First-principles data

Within SevenNet-l3i5+D3(BJ) (machine-learned potential), cubic O3SrTi (biaxial ε_∥ = +1%, (001) plane) is found to have an energy relative to the unstrained cell of 2.597 meV/atom and a mean in-plane stress, positive in tension of 3.397 GPa.